crystal, space group, case, method, ω at 50% κph accumulation (100 nm grains) [1/cm], ω at 90% κph accumulation (100 nm grains) [1/cm]
orthorhombic lanthanum disulfide, -, T/K = 600, r2SCAN, 60, 141
ZrSc3O6, P21/m, T/K = 600, r2SCAN, 125, 289
MnSeS, R3m, T/K = 600, r²SCAN+rVV10, 83, 132
PdNa2P2O7, C2/c, T/K = 600, r2SCAN, 50, 303
ZnPr2BaO5, I4/mcm, T/K = 600, r2SCAN, 63, 254
BiLaO2Te, I4mm, T/K = 300, r2SCAN, 62, 343
lithium hexafluoroaurate, R-3, T/K = 300, r2SCAN, 49, 219
Sb2Si3O9, P63/m, T/K = 300, r²SCAN+rVV10, 55, 269
NaLa2OsO6, P21/c, at 300 K, r2SCAN, 56, 145
Ba2GaSbO6, Fm-3m, at 300 K, r2SCAN, 101, 333
SrPdSe2O6, C2/c, T/K = 600, r2SCAN, 51, 265
α-magnesium chloride, R-3m, T/K = 300, r²SCAN+rVV10, 100, 185
CrInF4, C2/m, T/K = 300, r²SCAN+U+rVV10, 97, 482
Ta3SBr7, Cm, T/K = 600, r²SCAN+rVV10, 40, 92
PbFCl-type PrOCl, P4/nmm, at 300 K, r2SCAN, 101, 403
SrBaTe2, P4/mmm, T/K = 600, r²SCAN+rVV10, 54, 81